DFT results

r²SCAN+rVV10 gives atomic Cl adsorbed on fluorinated MgO(111), with 13.1 bridging F per nm² (coverage 1.09 per nm²) a distortion energy of the surface on adsorption of 0.00 eV, an interaction energy (E_int) of the distorted fragments, adsorbate and surface of -0.16 eV, a change in nonlocal dispersion energy on adsorption of -0.08 eV and a ΔZPE_ads of 0.01 eV.
r²SCAN+rVV10 gives SiMe3(OEt) adsorbed on Si(100)-(2×1), with one Cl on each dimer atom (coverage 0.85 per nm², intact) a distortion energy of the surface on adsorption of 0.00 eV, an E_def(adsorbate) of 0.01 eV, an interaction energy (E_int) of the distorted fragments, adsorbate and surface of -0.42 eV and a change in nonlocal dispersion energy on adsorption of -0.30 eV.
r²SCAN+rVV10 predicts that WF6 at the H-terminated 4H-SiC(0001) surface, one H atom per topmost Si (coverage 1.02 per nm², intact) has a distortion energy of the surface on adsorption of 0.00 eV, an E_def(adsorbate) of 0.00 eV, an interaction energy (E_int) of the distorted fragments, adsorbate and surface of -0.22 eV and a change in nonlocal dispersion energy on adsorption of -0.18 eV.
r²SCAN+rVV10 predicts that HfI4 adsorbed on TiN(111) terminated by a complete O layer on the sites of the next N layer (coverage 1.08 per nm², intact) (remark: an idealized termination; at best metastable, as a reacted form is lower in r2SCAN+rVV10; a bond of the surface opens) has a distortion energy of the surface on adsorption of 2.85 eV, an E_def(adsorbate) of 2.99 eV, an interaction energy (E_int) of the distorted fragments, adsorbate and surface of -6.45 eV, a change in nonlocal dispersion energy on adsorption of -0.75 eV, a ΔZPE_ads of 0.02 eV and a highest harmonic vibrational frequency of the adsorbate of 191 1/cm.